Simulation summary

Task: estimate the ωB97X-D3(BJ) result for the product complex of the gas-phase ligand exchange SiCl4 + Al(C2H5)3 → SiCl3CH2CH3 + Al(C2H5)2Cl (singlet).
Answer: entropy minus the summed entropies of the isolated reactants, all at 1 bar and 298 K -155.8 J/(mol K), length of the extra chlorine-aluminum bond connecting the two reaction partners 2.59 Å, MBO(Cl–Al) for the additional bond between reactants 1 and 2 0.29 and Hirshfeld charge of the first reactant fragment -0.02 e

Task: estimate the PW6B95-D3(BJ)//ωB97X-D3(BJ) result for gaseous NiH(OH)Cl2 (remark: spin-contaminated; a species has a lower, rearranged form).
Answer: singlet–triplet gap (ET − ES) -0.4 kJ mol⁻¹

Q: What does r²SCAN+rVV10 give for a C atom (bonded to H and 2 O) of intact adsorbed HCOOH on amorphous Al₂O₃ with 7.2 F atoms/nm² (coverage 0.90 per nm²) (remark: one small patch, and a learned potential made the glass; the surface is metastable, as it has a lower form)?
A: The C-H bond distance is 1.09 Å, the smallest bonded C–O distance is 1.23 Å, the d_max(C–O) is 1.28 Å and the vertical distance above the highest heavy atom of the adsorbate-free surface is 1.0 Å.

Task: estimate the transition-state theory on optB88-vdW//r²SCAN+rVV10 result for the reaction BuSH → SBu* + H* (by S-H scission; BuSH = butanethiol) on Cu(110) (clean surface) (1.08 nm² cell, gas at 10 Pa) (remark: r2SCAN+rVV10 missed its lab check on sticking probabilities).
Answer: activation energy for reaction out of the adsorbed state from the Arrhenius equation at 250 °C 0.25 eV, common logarithm of the forward reaction rate coefficient (per second, from the adsorbed state) at 250 °C 10.7, base-10 logarithm of the reverse rate coefficient in s⁻¹ at 250 °C 3.7 and log10 of the reactive sticking coefficient at 250 °C 0.0

Q: What does RPBE//rev-vdW-DF2 give for IrF(ads) → Ir(ads) + F(ads) on B-covered Ir(211) (16.4 B atoms/nm²) (1.09 nm² cell) (remark: the saddle has no imaginary mode on a rigid slab; the surface itself rearranges)?
A: The barrier height from the adsorbed reactant to the transition state is 0.74 eV and the difference in gas-referenced transition-state energy between the covered and clean surfaces (covered − clean) is -0.77 eV.

Task: estimate the r²SCAN+rVV10//rev-vdW-DF2 result for the splitting of surface-bound SiHI into surface-bound SiH and one iodine adatom on the molybdenum/silicon-terminated (110) face of tetragonal MoSi₂ (remark: the same calculation in rev-vdW-DF2 missed its lab check; the saddle is mainly another motion than the bond's breaking).
Answer: barrier height from the adsorbed reactant to the transition state 0.12 eV

Task: estimate the HSE06 (partly with r²SCAN force constants) + T-matrix and Boltzmann transport result for the point defect As(B) in c-BN (charge +2, no free-carrier scattering, 1e20 defects/cm³) (remark: the same calculation in r2SCAN missed its lab check on dopants that give free carriers; the defect's scattering is probably a little low; from a small supercell, whose images affect the defect strongly).
Answer: LTC at 300 K with the defect modelled solely by changes in interatomic force constants 700 W/(m·K)

Q: What does r²SCAN + T-matrix and Boltzmann transport give for a vacancy on O's site in β-Ga2O3 (space group C2/m) (threefold (two octahedral Ga neighbors) O site, charge +2, no free-carrier scattering, averaged over directions) (remark: this method missed its lab check on dopants that give free carriers; the defect's scattering is probably a little low; a lower structure may have been missed; this charge state may not be the stable one)?
A: The phonon thermal conductivity at 300 K and a defect density of 1 × 10¹⁷ cm⁻³ is 18.7 W/(m·K), the κ_lat(300 K) at a defect concentration of 1×10¹⁸ cm⁻³ is 18.6 W/(m·K), the κph (T = 300 K, n_def = 1 × 10¹⁹ cm⁻³) is 17.6 W/(m·K), the κL at 300 K with 1 × 10²⁰ defects/cm³ is 12.8 W/(m·K) and the κph (T = 300 K, n_def = 1 × 10²¹ cm⁻³) is 5.94 W/(m·K).

Task: estimate the r²SCAN+rVV10 result for bulk brookite (Pbca) TiO2 (remark: not checked against measurements; these methods wrongly put other TiO2 phases below rutile).
Answer: ΔE vs. bulk rutile (P42/mnm) -15.8 meV per cation

Q: What does PBEsol (partly with r²SCAN force constants) + T-matrix and Boltzmann transport give for Ti on Ga's site in ZnInGaO4 (space group R3m) (ordered model, charge +1, no free-carrier scattering, 1e20 defects/cm³, averaged over directions) (remark: the same calculation in r2SCAN missed its lab check on dopants that give free carriers; the real, disordered material conducts heat much less well)?
A: The lattice thermal conductivity κL at 300 K in the mass-only approximation for defect scattering is 23.0 W/(m·K).

Task: estimate the hybrid DFT (HSE06) result for Si migration by the vacancy mechanism in zinc-blende InP (space group F-43m) (path: the lowest for long-range travel, on In's site, paired with a vacancy of In, charge -2) (remark: the same calculation in r2SCAN missed its lab check).
Answer: ΔP_min, lowest principal value of the transition-state elastic dipole tensor less the orientational average of the ground-state one (P > 0 for expansion) -5.1 eV, intermediate principal component of the activation elastic dipole, saddle point minus orientation-averaged ground state (positive if it expands the crystal) -4.9 eV and max. principal value of the migration dipole tensor, transition state minus orientational average of the ground state (> 0 for expansion) 4.5 eV

Task: estimate the r²SCAN+rVV10 result for the reaction O-H* + Ru(cymene)(chd) → O-Ru(cymene)(chd·H)* (Ru(cymene)(chd) = (1,3-cyclohexadiene)(p-cymene)ruthenium) on methylated a-SiO₂ slab modeling SiOCH, bearing 2.8 Si-CH₃ groups and 1.4 OH groups per nm² (1.45 nm² cell) (remark: not checked against measurements; one patch of a glass that a learned potential made; the slab may have a lower form).
Answer: energy change of reaction from isolated reactants to adsorbed products -0.70 eV

Task: estimate the PW6B95-D3(BJ)//ωB97X-D3(BJ) result for the gas-phase ligand exchange VCl4 + Al(CH3)3 → V(CH3)Cl3 + Al(CH3)2Cl (remark: not checked against measurements; part of the path wasn't followed, so the barrier may be higher).
Answer: transition-state enthalpy at 298 K (relative to the separated reactants, doublet path) -23.8 kJ/mol

Task: estimate the RPBE//rev-vdW-DF2 result for HCO adsorbed on Ni-terminated δ-Ni2Si(100) (axes b < a < c) (remark: the same calculation in rev-vdW-DF2 missed its lab check).
Answer: formation energy relative to CH₄(g), H₂O(g) and H₂(g) 2.00 eV

Task: estimate the r²SCAN-D4 on a saddle from the learned potential OrbMol-v2 result for the gas-phase reaction Si(CH3)2(N(CH3)2)2 + Si(NH2)4 → Si(CH3)2(NH2)(N(CH3)2) + Si(NH2)3(N(CH3)2) (second reactant: a molecular model of an amino group; surface modeled: silicon nitride) (remark: not checked against measurements; DFT didn't confirm this saddle).
Answer: Eel(TS) − Eel(separated reactants) for singlet step 2 of 2 95.1 kJ mol⁻¹

Q: What does transition-state theory on optB88-vdW//r²SCAN+rVV10 (no better than guessing on published processes) give for the initial uptake of (benzene)(1,3-cyclohexadiene)ruthenium after the inhibitor aniline (100 Pa; a layer with a one-molecule gap in each cell wherever it stays) on bare Ru(0001) versus amorphous SiO2 with 4.1 OH per nm² (precursor at 10 Pa) (remark: r2SCAN+rVV10 missed its lab check on sticking probabilities; first steps on ideal surfaces, not a film's selectivity; one patch of a glass that a learned potential made; the limits are for a further step that takes 1 s or no time; the slab has a lower form; this approach missed its lab check on selectivity; uptake on Ru(0001) may be too high; uptake on SiO2 may be too low)?
A: The lower limit of log10 of the uptake-rate ratio Ru(0001)/SiO₂ at 150 °C is 0.0, the lower limit of log10 of the uptake-rate ratio Ru(0001)/SiO₂ at 250 °C is 0.6, the lower limit of log10 of the uptake-rate ratio Ru(0001)/SiO₂ at 350 °C is 1.3, the log10(uptake rate on Ru(0001) / uptake rate on SiO₂) at 150 °C, upper limit is 1.1, the log10(uptake rate on Ru(0001) / uptake rate on SiO₂) at 250 °C, upper limit is 4.5 and the log10(uptake rate on Ru(0001) / uptake rate on SiO₂) at 350 °C, upper limit is 6.9.

Q: What does RPBE ΔSCF on r²SCAN+rVV10 geometries give for an O atom (bonded to C; 6.2 Å above the adsorbate-free surface's top heavy atom) of intact adsorbed Mo(CO)6 on bare TiN(100) (coverage 0.86 per nm²) (remark: not checked against measurements; a charge-transfer final state, so the main line may lie higher)?
A: The O 1s XPS chemical shift (work function of the adsorbate-free surface added) from O bound to C in gas-phase molybdenum hexacarbonyl is -3.82 eV.

Q: What does HSE06 on r²SCAN geometries give for cleavage through a sheet of Ga on Si sites in the (111) plane of Si (space group Fd-3m) (1.95 Ga per nm² or 1 per 4 primitive cells of the plane, neutral cell, cut between atomic planes 2.36 Å apart) (remark: not checked against measurements; may depend on the slab's thickness; less certain, as the guest may lift the face's reconstruction)?
A: The change in relaxed work of separation per Ga atom (bulk-to-surface segregation energy, negative if embrittling) is -1.08 eV, the relaxed (W_sep − W_sep,pure)/W_sep,pure is -11.0 % and the relaxed W_sep (total for the two surfaces) is 2.72 J m-2.

Task: estimate the rev-vdW-DF2 result for adsorbed CH₃N(CH₂)CH₂CN(CH₃)CH₃ on Ni(111) (remark: this method missed its lab check).
Answer: formation energy relative to CH₄(g), NH₃(g) and H₂(g) 5.19 eV

Q: What does rev-vdW-DF2 give for the reaction Al(CH3CH(CH2)CH3)(iPr-amd)* → Al(iPr-amd)* + CH3CH(CH2)CH3* on Al/Ni-terminated NiAl(110) (iPr-amd: N,N'-diisopropylacetamidinate) (remark: this method missed its lab check)?
A: The barrier height from the adsorbed reactant to the transition state is 0.69 eV.

Task: estimate the r²SCAN+rVV10//rev-vdW-DF2 result for the TiSi₂(131) surface step CH₃NCH(ad) → CH₃NC(ad) + H(ad) (Strukturbericht C54, Si/Ti-terminated, cell edges a < b < c) (remark: the same calculation in rev-vdW-DF2 missed its lab check).
Answer: barrier height from the adsorbed reactant to the transition state 0.85 eV

Task: estimate the PBEsol + Landauer transport result for the bcc Mo(110)/F/bcc Mo(110) junction with 7.1 F atoms per nm² (listed from the bottom up, close-packed rows parallel) (remark: the same calculation in r2SCAN missed its lab check on sharp joins of pure metals; an idealized interface).
Answer: specific resistance 0.710 fΩ m², mean electron reflection probability 45.9 % and G/A (Landauer) 0.6460 ×10¹⁵ S/m²

Q: What does r²SCAN+rVV10 give for Sc-substituted wurtzite AlN (33.3% cation-site substitution) ((0001) film at -1% biaxial strain, one quasi-random Al32Sc16N48 cell, single domain) (remark: not checked against measurements)?
A: The piezoelectric constant e33 is 2.16 C/m2, the piezoelectric constant e31 is -0.77 C/m2, the piezoelectric constant e15 is -0.31 C/m2 and the effective e31 of a clamped film is -2.01 C/m2.

Task: estimate the rev-vdW-DF2 on r²SCAN+rVV10 geometries result for lone zirconium atom on a free-standing one-layer 1T-PtSe₂ membrane with one missing Se atom in the top face (remark: the same calculation in r2SCAN+rVV10 missed its lab check; may not be converged).
Answer: saddle-point energy for passing through, measured from the free-atom limit -4.37 eV and ΔETS for passing through the sheet (ref. adatom on pristine sheet) -0.31 eV

Task: estimate the rev-vdW-DF2 on r²SCAN+rVV10 geometries result for a single O₂ molecule on a suspended graphene membrane with a nanopore left by one missing six-membered ring and 6 oxygen atoms replacing the rim carbons (remark: r2SCAN+rVV10 missed its lab check on the few such cases measured).
Answer: adsorption energy (in its physisorption well on the way out, negative if bound) -0.115 eV, adsorption energy (in its physisorption well on the way in, negative if bound) -0.131 eV and potential energy at the intrapore minimum (free-gas limit taken as zero) -0.114 eV

Task: estimate the ωB97M-V/SMD//B3LYP-D4 result for the aqueous cleavage of the Ti-O bond of Ti(OH)3-OSi(OH)3 (a cluster model of a silicate of Ti) by water (3 further explicit waters, in pure water, hydrolysis) (remark: this method missed its lab check; the change with temperature is unreliable; the metal has fewer neighbors than in many solids, so may react far more easily than its film; the metal may hold too few waters; ωB97M-V's barriers on metals are below measured ones; forms with a further bridge, which can be much lower, were left out).
Answer: Gibbs free energy barrier at 80 °C (largest rise from the reactants or any preceding minimum) 41.2 kJ mol⁻¹, log10(k_Eyring/s⁻¹) per bond at 80 °C in pure water 6.8, Gibbs free energy barrier at 160 °C (largest rise from the reactants or any preceding minimum) 56.7 kJ mol⁻¹ and log10(k_Eyring/s⁻¹) per bond at 160 °C in pure water 6.1

Q: What does DFT (r2SCAN) give for the point defect Mo(Zr) in monoclinic ZrO₂ (space group P2₁/c) (net spin 2 μB at charge 0 and 3 μB at charge -1) (remark: the host also self-traps holes; such energies were too low in their lab check)?
A: The vertical transition energy for radiative hole capture, initial charge state -1 is 2.08 eV.

Q: What does rev-vdW-DF2 give for interstitial tellurium within the layer of free-standing single-layer 2H-MoTe₂ (remark: the same atoms are lower as another defect; such values missed their lab check)?
A: The E(+/0) - E_VBM is 0.44 eV, the E_CBM - E(+/0) is 0.66 eV, the ε(+1/0) vs. vacuum is -4.64 eV, the E(0/-) - E_VBM is 1.06 eV, the E_CBM - E(0/-) is 0.05 eV and the ε(0/-1) vs. vacuum is -4.02 eV.

Task: estimate the hybrid DFT (HSE06) result for the point defect Ni(Ge) in rhombohedral GeTe (remark: a charge may not be stable; a further charge may be stable; this method missed its lab check).
Answer: most positive stable charge 0.00 e and lower end of the stable charge-state range -2 e

Q: What does optB88-vdW//rev-vdW-DF2 give for the reaction Ru(EtCp)(dmpd)* → Ru(EtCp)* + dmpd* on Ru(10-15) (dmpd: 2,4-dimethylpentadienyl) (remark: the same calculation in rev-vdW-DF2 missed its lab check; the barrier may be far too high, as the path may not begin at the reactant's lowest pose)?
A: The barrier height from the adsorbed reactant to the transition state is 0.58 eV and the transition-state energy relative to the gas-phase reactant is -3.59 eV.

Q: What does DFT (r2SCAN) give for R3m-phase InGaZnO₄ doped on the Zn site at Nb/(Nb + Zn) = 11.1 at.% (1.4×10²¹ Nb atoms/cm³) (crystal with Ga and Zn in separate layers, periodic array of neutral dopants, at the undoped r2SCAN lattice) (remark: not checked against measurements)?
A: The average linear lattice strain if the cell were allowed to relax is 0.507 %, the relative c-axis expansion expected on cell optimization is 0.712 %, the stress-free strain perpendicular to c is 0.404 %, the Δa/a per unit doping concentration is 3.72 Å³ and the theoretical energy gap change attributable purely to doping-induced lattice strain is -0.064 eV.

Task: estimate the r²SCAN with spin–orbit coupling + Boltzmann transport with a constant mean free path result for NbPdSi (space group Pnma) (r2SCAN structure, axes b < a < c) (remark: the same calculation in r2SCAN missed its lab check).
Answer: ordinary low-field Hall coefficient RH for B ∥ a at 295 K (negative for electrons) -2.44 ×10⁻¹⁰ m³/C, ordinary RH at 295 K (H ∥ b, low-field limit, negative if electron-like) -4.01 ×10⁻¹⁰ m³/C, 295 K low-field ordinary Hall coefficient (B along c, electrons negative, holes positive) -2.75 ×10⁻¹⁰ m³/C and ordinary ⟨RH⟩ (295 K, B → 0, orientation average) -3.07 ×10⁻¹⁰ m³/C